Simulation summary

The band of the Si-O stretch of O bonded to Hf and Si (mixed with the Hf-O stretch of O bonded to Hf and Si; one mode per cell) at the reacting site before the step O-HfCl3* + HCOOH → O-HfCl2(O2CH)* + HCl (earlier: HfCl4 binds at O-H and loses Cl as HCl) on α-cristobalite SiO2(101) with 4.9 single silanols per nm² (1.6 nm² cell) was studied in r²SCAN+rVV10, where its ⟨d⟩ of the stretching bonds equals 1.620 angstrom, its k∥ (Cartesian, interatomic, along the bond) equals 23.5 eV/Å² and its contribution of the assigned motion to the band equals 53 %.